Simulation summary

Formula; Case; Functional; Remark; Longitudinal wave velocity along the c axis at constant electric displacement [km s⁻¹]
w-ZnS:Cd with Cd at 4.17% of cation sites; stress-free, one quasi-random Zn46Cd2S48 cell; r2SCAN+rVV10; not checked against measurements; 6.01
wurtzite AlN with Sr on 25% of the cation sites and Ge on 25% of the cation sites; stress-free, one quasi-random Al24Sr12Ge12N48 cell; PBEsol; -; 7.38
wurtzite GaN co-doped with Zn (12.5% of cation sites) and Ge (12.5% of cation sites); stress-free, one quasi-random Ga36Zn6Ge6N48 cell; PBEsol; not checked against measurements; 7.76
wurtzite GaN with Mg on 12.5% of the cation sites and Sn on 12.5% of the cation sites; stress-free, one quasi-random Ga36Mg6Sn6N48 cell; r2SCAN+rVV10; not checked against measurements; 7.62